Calculated properties

4H-SiC (space group P63mc), Pd on Si's site, 4H polytype, charge -1, spin 3/2, on the hexagonal site of Si, about C3v symmetry, nucleus: Si with 4 C at 1.87 to 1.89 Å, 6.18 Å from the atom with the most spin, mean of 3 alike by HSE06 hybrid DFT (remark: the isotropic part lacks core polarization) => isotropic ²⁹Si hyperfine coupling a -2.22 MHz, axial ²⁹Si hyperfine coupling b (A∥ = a + 2b) -0.19 MHz